crystal  space group  functional  remark  mixing enthalpy with respect to Fm-3m SnSe and Fm-3m SrSe [meV/atom]
SrSn3Se4  #221  r2SCAN  doubtful  14.98